Q: What does ωB97X-D3(BJ) give for the transition state of the gas-phase ligand exchange RuOF4 + SiH3N(CH3)2 → RuO(N(CH3)2)F3 + SiH3F (singlet path)?
A: The r_Ru–F (breaking bond) is 2.15 Å, the Mayer bond order (MBO) of the Ru–F bond being broken is 0.38, the r_Si–N (breaking bond) is 2.00 Å, the Mayer bond order (MBO) of the Si–N bond being broken is 0.58, the d(Ru–N) of the forming bond is 2.02 Å and the BO_Mayer(Ru–N) of the forming bond is 0.73.

Task: estimate the PBE0-D3(BJ) result for gaseous RuF (remark: spin-orbit coupling is treated only roughly).
Answer: R(Ru-F), central atom-ligand 1.903 Å, IAO partial charge of the central Ru atom 0.62 e and atoms-in-molecules (AIM) charge of the central Ru atom 0.67 e

Q: What does ωB97X-D3(BJ) give for gaseous RuF2Cl2⁺ (doublet, cation of: dichlorodifluororuthenium)?
A: The central atom–ligand distance d(Ru–F) is 1.758 Å, the central atom–ligand distance d(Ru–Cl) is 2.113 Å, the angle Cl-Ru-Cl is 98 degrees, the smallest ∠(Cl–Ru–F) is 106 degrees, the largest chlorine–ruthenium–fluorine bond angle is 107 degrees and the angle F-Ru-F is 129 degrees.

Q: What does ωB97X-D3(BJ) give for gaseous RuF(OH)⁺ (quartet, cation of: fluoro(hydroxo)ruthenium) (remark: a ground state's spin is unsure)?
A: The distance between the ruthenium and fluorine atoms is 1.788 Å, the distance between the ruthenium and oxygen atoms is 1.776 Å and the F-Ru-O bond angle is 125 degrees.

Q: What does ωB97X-V give for the post-reaction complex for the gas-phase ligand metathesis RuF5 + Zn(C2H5)2 → Ru(C2H5)F4 + Zn(C2H5)F (spin quartet) (remark: spin-contaminated)?
A: The Ru-F internuclear distance for the bond broken in going from reactants to products is 4.76 Å, the Mayer bond order of the Ru–F bond broken in the reaction is 0.00, the Zn-C internuclear distance for the bond broken in going from reactants to products is 3.89 Å, the Mayer bond order of the Zn–C bond broken in the reaction is 0.00, the Ru–C distance (bond formed in the reaction) is 2.02 Å and the ruthenium-carbon bond order from Mayer analysis for the bond that the reaction forms is 1.06.

Q: What does ωB97X-D3(BJ) give for the gas-phase reaction RuOF4 + N2H4 → RuO(NH2NH)F3 + HF?
A: The length of the reacting Ru–F bond in the first reactant is 1.83 Å, the BO_Mayer(Ru–F) of the reacting bond in reactant 1 is 0.83, the first reactant's Hirshfeld charge on ruthenium is 1.00 e, the r(H-N) for the reacting bond of reactant 2 is 1.02 Å and the Mayer bond order of the second reactant's reacting hydrogen–nitrogen bond is 0.99.

Q: What does ωB97X-D3(BJ) give for a ligand-exchange intermediate for RuOF4(g) + AlCl3(g) → RuOClF3(g) + AlCl2F(g) (S = 0, new bonds formed and old bonds not yet broken)?
A: The Ru-F internuclear distance for the bond broken in going from reactants to products is 2.23 Å, the Mayer bond order of the Ru–F bond broken in the reaction is 0.30, the Al-Cl internuclear distance for the bond broken in going from reactants to products is 2.33 Å, the Mayer bond order of the Al–Cl bond broken in the reaction is 0.54, the Ru–Cl distance (bond formed in the reaction) is 2.35 Å and the ruthenium-chlorine bond order from Mayer analysis for the bond that the reaction forms is 0.77.

Q: What does ωB97X-D3(BJ) give for gaseous RuF2(CO)⁺ (quartet, cation of: carbonyldifluororuthenium)?
A: The central atom–ligand distance d(Ru–F) is 1.804 Å, the distance between the ruthenium and carbon atoms is 2.009 Å, the C-Ru-F bond angle is 95 degrees and the angle F-Ru-F is 170 degrees.

Q: What does ωB97X-D3(BJ) give for the reactant adduct in the vapor-phase ligand-exchange step RuF5 + SiH2Cl2 → RuHF4 + SiHCl2F (spin quartet)?
A: The Ru-F internuclear distance for the bond broken in going from reactants to products is 1.86 Å, the Mayer bond order of the Ru–F bond broken in the reaction is 0.76, the Si-H internuclear distance for the bond broken in going from reactants to products is 1.46 Å, the Mayer bond order of the Si–H bond broken in the reaction is 0.96, the Ru–H distance (bond formed in the reaction) is 3.56 Å and the ruthenium-hydrogen bond order from Mayer analysis for the bond that the reaction forms is 0.00.

Task: estimate the ωB97X-D3(BJ) result for the pre-reactive complex for the protonolysis reaction RuOF4 + N2H4 → RuO(NH2NH)F3 + HF in the gas phase (spin singlet) (remark: spin-contaminated).
Answer: Ru-F internuclear distance for the bond broken in going from reactants to products 1.87 Å, Mayer bond order of the Ru–F bond broken in the reaction 0.77, H-N internuclear distance for the bond broken in going from reactants to products 1.02 Å, Mayer bond order of the H–N bond broken in the reaction 0.98, Ru–N distance (bond formed in the reaction) 2.25 Å and ruthenium-nitrogen bond order from Mayer analysis for the bond that the reaction forms 0.55

Q: What does ωB97X-D3(BJ) give for the abstraction reaction RuOF4 + SiCl3 → RuOF3 + SiCl3F in the gas phase?
A: The length of the reacting Ru–F bond in the first reactant is 1.83 Å, the BO_Mayer(Ru–F) of the reacting bond in reactant 1 is 0.83 and the first reactant's Hirshfeld charge on ruthenium is 1.00 e.